Compound	Symmetry	System	Functional	Remark	net spin magnetic moment per cell [μB]	Largest on-site spin moment [μB]
Mg3H4Se5	P-3m1	neutral H vacancy (site 2 of 2), 36-atom cell	PBE+D3(BJ)	doubtful: the moment doesn't fit the electron count, so bands are partly filled on this k-mesh	0.731	0.135
Al4PAs3	Pmm2, orthorhombic	neutral vacancy on the P sublattice, 32-site supercell	PBE+D3(BJ)	-	1	0.082
rhombohedral FeBiO3	R3c, rhombohedral	Pb incorporated on the Bi sublattice, on 1 of 6 sublattice sites	AM05	-	1	3.629
Al5GaN6 (aluminum gallium nitride)	P31m, trigonal	neutral N self-interstitial, 36-site supercell	DFT (PBE)	-	1	0.676
Cd6S3SeTe2	P3m1	Mn substituting for Cd (site 6 of 6), 1 in 18	DFT (PBEsol)	doubtful: the moment doesn't fit the electron count, so bands are partly filled on this k-mesh	4.893	3.986
alpha-Si3N4	P31c, trigonal	neutral vacancy on the N sublattice (site 3 of 4), 28-site supercell	DFT-LDA	doubtful	0.500	0.153
CaFCl	P63/mmc, hexagonal	Sc incorporated on the Ca sublattice, on 1 of 8 sublattice sites	DFT (PBEsol)	-	0.998	0.687
BaMgF2Cl2	Cm	Se substituting for Cl (site 2 of 4), 1 in 8	DFT (PBE)	-	0.999	0.431
Mg2CdZnO4 (magnesium cadmium zinc oxide)	P3m1, trigonal	neutral vacancy on the Cd sublattice, 32-site supercell	DFT (PBE)	doubtful: the moment doesn't fit the electron count, so bands are partly filled on this k-mesh	1.833	0.383
CdMnSe2 (cadmium manganese selenide)	C2/m, monoclinic	neutral Cd on the Mn site, 32-site supercell	DFT (PBEsol)	-	4.998	4.181
HfZr3O8 (hafnium zirconium oxide)	Pmm2, orthorhombic	P incorporated on the O sublattice (site 6 of 6), on 1 of 16 sublattice sites	DFT (PBE)	doubtful: the moment doesn't fit the electron count, so bands are partly filled on this k-mesh	0.778	0.258
Mg4HfZrO8 (magnesium hafnium zirconium oxide)	C2/m, monoclinic	neutral Hf on the Mg site (6-fold site), 28-site supercell	TPSS	doubtful: the moment doesn't fit the electron count, so bands are partly filled on this k-mesh	1.471	0.575
In2SeS	-	Cl incorporated on the Se sublattice in a sheet, on 1 of 9 sublattice sites	DFT (PBEsol)	doubtful	0.488	0.044
Mo3WS4Se4	P3m1, trigonal	neutral vacancy on the Mo sublattice (site 1 of 3), 36-site supercell	PBE+D3(BJ)	doubtful	0.159	0.055
Na2CO3	C2/m, monoclinic	Al incorporated on the C sublattice, on 1 of 8 sublattice sites	r2SCAN+rVV10	-	0.994	0.127
LaZnPO	P4/nmm	neutral O vacancy, under -2.4% of biaxial strain in the (001) plane (on the ordered crystal's own axes), 32-atom cell	WC	doubtful	0.425	0.092
Al3As2P	P3m1, trigonal	Fe incorporated on the Al sublattice (next to 3 As and 1 P), on 1 of 12 sublattice sites	SCAN	-	5	3.519
Ga2AlAs3 (gallium aluminum arsenide)	P3m1, trigonal	neutral Ga on the As site (next to 1 Al and 3 Ga), 24-atom supercell under +3% (0001) biaxial strain ({111} of the parent cubic lattice)	SCAN	doubtful: the moment doesn't fit the electron count, so bands are partly filled on this k-mesh	0.778	0.123
Al4Ga4P7As	P3m1, trigonal	Ge incorporated on the P sublattice (site 3 of 7), x_Ge = 14.3%	r2SCAN meta-GGA	doubtful	0.324	0.068
MnS	R-3m	Sb substituting for S, 1 in 14	DFT (PBE)	doubtful	0.002	4.078
GeSi5N8	Pm, monoclinic	neutral vacancy on the N sublattice (site 6 of 8), 28-site supercell	RPBE	doubtful	0.499	0.112
Ge2Si	Pm, monoclinic	neutral vacancy on the Si sublattice (site 4 of 4), 24-site supercell	MS2	-	0.000	0.000
2H-MoTe2	-	neutral Mo on the Te site, 24-atom supercell at +1% (0001) epitaxial strain	rev-vdW-DF2	doubtful	0.201	0.079
Al3GaN4 (aluminum gallium nitride)	P3m1, trigonal	Si incorporated on the Ga sublattice (site 1 of 2), x_Si = 25%	DFT-LDA	doubtful	0.108	0.052
MgGeN2	R-3m, rhombohedral	neutral vacancy on the Mg sublattice, 28-site supercell	rSCAN	-	2	0.163
InAlP2	P-4m2	neutral P vacancy (next to 4 Al), 32-atom cell	DFT-LDA	doubtful	0.000	0.000
KSbO3	R-3, rhombohedral	Sn incorporated on the Sb sublattice, on 1 of 8 sublattice sites	RPBE	-	1	0.110
K2TaNbO6 (potassium tantalum niobium oxide)	P4/mmm, tetragonal	neutral vacancy on the O sublattice (next to 2 Ta), 30-site supercell	DFT (PBE)	doubtful: the moment doesn't fit the electron count, so bands are partly filled on this k-mesh	0.699	0.180
SnZn2GeO6	R3, rhombohedral	neutral vacancy on the Sn sublattice, 40-site supercell	PBE+rVV10L	-	4.001	0.331
θ-Al2O3	C2/m	N substituting for O (site 2 of 3), 8.33% N	DFT-LDA	-	1	0.277
ZnSiO3	R32, rhombohedral	Al incorporated on the Si sublattice, x_Al = 12.5%	DFT (PBE)	doubtful	0.059	0.005
MoWS3Se	P3m1, trigonal	As incorporated on the Se sublattice, on 1 of 4 sublattice sites	HSEsol	doubtful	0.500	0.081